## ZrNbTi2Ge4 [#47], 1 + 1 superlattice
DFT (PBEsol) results
average distance d_avg from Nb to the 12 nearest atoms: 2.876 angstrom